First-principles data

According to r²SCAN, the complex formed by substitutional Mg on the B site and substitutional Mg on the B site in h-BN (using measured cell parameters, net charge 0) (remark: such values missed their lab check) has a N 1s E$_B$(defective) − E$_B$(pristine) in the initial-state picture for an atom 1.3 Å from the defect centre of 0.53 eV, a N 1s E$_B$(defective) − E$_B$(pristine) in the initial-state picture for an atom 1.8 Å from the defect centre of -1.57 eV, a N 1s E$_B$(defective) − E$_B$(pristine) in the initial-state picture for an atom 2.2 Å from the defect centre of -2.40 eV, a N 1s E$_B$(defective) − E$_B$(pristine) in the initial-state picture for an atom 2.4 Å from the defect centre of -1.80 eV, a N 1s E$_B$(defective) − E$_B$(pristine) in the initial-state picture for an atom 2.7 Å from the defect centre of 1.20 eV and an initial-state ΔE$_B$(N 1s), defective minus perfect crystal, for a single atom 3.5 Å from the defect centre (lower signed value of 2 site types there) of 0.91 eV.